First-principles data

According to r2SCAN+rVV10, LiRh2Sb (space group Fm-3m) has a calculated density of 9.72 g cm⁻³, a ΔE vs. competing phases of -102 meV/atom, a cohesive energy Ec of 4.63 eV/atom and a DOS(EF) of 0.41 per eV per atom.

According to r2SCAN+rVV10, tetragonal Zn2GeTe4 (space group I-42m) has a calculated density of 5.60 g cm⁻³, a ΔE vs. competing phases of 17 meV/atom and a cohesive energy Ec of 2.80 eV/atom.

According to r2SCAN, BiTi8O7 (space group Cmmm) has a calculated density of 5.89 g cm⁻³, a ΔE vs. competing phases of 29 meV/atom, a cohesive energy Ec of 6.18 eV/atom and a DOS(EF) of 0.44 per eV per atom.

At the r2SCAN+D4 level, orthorhombic NdB (space group Cmcm) shows a calculated density of 6.25 g cm⁻³, a ΔE vs. competing phases of 24 meV/atom and a DOS(EF) of 0.71 per eV per atom.

At the r2SCAN+rVV10 level, ZrWO4 (space group P-1) shows a calculated density of 8.13 g cm⁻³, a ΔE vs. competing phases of 114 meV/atom and a cohesive energy Ec of 7.16 eV/atom.

At the B3LYP level, Lu7Bi8AlO32 (space group C2) shows a calculated density of 8.80 g cm⁻³.

At the r2SCAN+rVV10 level, hexagonal Zr2Cs3I9 (space group P63/mmc) shows a calculated density of 4.81 g cm⁻³, a ΔE vs. competing phases of -5 meV/atom and a cohesive energy Ec of 3.36 eV/atom.

At the r2SCAN level, HfPt4 (space group P4/mmm) shows a calculated density of 20.03 g cm⁻³, a ΔE vs. competing phases of 16 meV/atom, a cohesive energy Ec of 6.74 eV/atom and a DOS(EF) of 0.48 per eV per atom.

At the r2SCAN level, MnPt3 (space group I4/mmm) shows a calculated density of 17.69 g cm⁻³, a ΔE vs. competing phases of 78 meV/atom, a cohesive energy Ec of 5.50 eV/atom and a DOS(EF) of 1.07 per eV per atom.

According to r2SCAN+rVV10, tetragonal AlGaCu2Te4 (space group I-42m) has a calculated density of 5.65 g cm⁻³, a ΔE vs. competing phases of 9 meV/atom and a cohesive energy Ec of 3.48 eV/atom.

At the r2SCAN level, orthorhombic NbHfB3 (space group Cmcm) shows a calculated density of 9.62 g cm⁻³, a ΔE vs. competing phases of 13 meV/atom, a cohesive energy Ec of 7.24 eV/atom and a DOS(EF) of 0.14 per eV per atom.

At the r2SCAN level, tetragonal palladium silicide (space group I4/mmm) shows a calculated density of 8.71 g cm⁻³, a ΔE vs. competing phases of 61 meV/atom, a cohesive energy Ec of 4.91 eV/atom and a DOS(EF) of 0.36 per eV per atom. As measured, Pd2Si (hexagonal, large cell, P-62m) has a density of 9.46 g/cm³.